formula & symmetry & system & theory & result \\
\hline
orthorhombic CaTiO$_3$ (001) & - & terminated by 2 O over O & r2SCAN & O surface-atom displacement along the outward normal, referenced to the slab center -0.21 Å \\
BiGeTe$_3$ (10$\bar{1}$2) & #162 & terminated by Te over BiGe, Te, Te and Te & r²SCAN+rVV10 & Te surface-atom displacement along the outward normal, referenced to the slab center -0.21 Å \\
BaMo(PO$_4$)$_2$ (110) & #2 & terminated by O over O & r²SCAN+U & O surface-atom displacement along the outward normal, referenced to the slab center -0.76 Å \\
Zr$_2$NbZn (001) & #123 & terminated by a half-occupied layer of Zn over Zr & r2SCAN & Zn surface-atom displacement along the outward normal, referenced to the slab center -0.25 Å \\
SrCaYRuO$_6$ (010) & #7 & terminated by O over O and Sr & r2SCAN & O surface-atom displacement along the outward normal, referenced to the slab center -0.34 Å \\
SrPt$_4$Ag (110) & #216 & terminated by a half-occupied layer of Pt over SrPt$_2$Ag & r2SCAN & Pt surface-atom displacement along the outward normal, referenced to the slab center -0.09 Å \\
TiNiIrPt & Pmmm & (001) surface, ending in half a plane of NiPt over TiIr & r2SCAN & Ni surface-atom displacement along the outward normal, referenced to the slab center -0.26 Å; Pt surface-atom displacement along the outward normal, referenced to the slab center -0.21 Å \\
SrVN2 & P21/c & (001) surface, ending in Sr over N & r2SCAN & Sr surface-atom displacement along the outward normal, referenced to the slab center -0.01 Å \\
Nd$_4$PdO$_7$ (114) & #2 & terminated by O over Nd$_4$PdO$_5$ & r2SCAN & O surface-atom displacement along the outward normal, referenced to the slab center -0.46 Å \\
Fe$_2$B (010) & #70 & terminated by Fe over Fe$_2$B$_2$ & r2SCAN & Fe surface-atom displacement along the outward normal, referenced to the slab center -0.07 Å \\
Ga2S3 & R-3m & (0001) surface, ending in S over Ga & r²SCAN+rVV10 & S surface-atom displacement along the outward normal, referenced to the slab center 0.00 Å \\
Y$_2$AlCrO$_6$ (11$\bar{3}$) & #14 & terminated by O over 3 O & r²SCAN+U & O surface-atom displacement along the outward normal, referenced to the slab center -0.23 Å \\
BiNiTeO$_6$ (0001) & #163 & terminated by a half-occupied layer of Bi over 3 O & r2SCAN & Bi surface-atom displacement along the outward normal, referenced to the slab center -0.34 Å \\
SrSnF$_4$ (001) & #129 & terminated by Sn over 2 F & r²SCAN+rVV10 & Sn surface-atom displacement along the outward normal, referenced to the slab center 0.01 Å \\
AlB2-type CrB$_2$ (0001) & - & terminated by a half-occupied layer of Cr over 2 B & r2SCAN & Cr surface-atom displacement along the outward normal, referenced to the slab center -0.23 Å \\
SrZnF$_4$ (101) & #88 & terminated by F over Zn & r2SCAN & F surface-atom displacement along the outward normal, referenced to the slab center -0.16 Å \\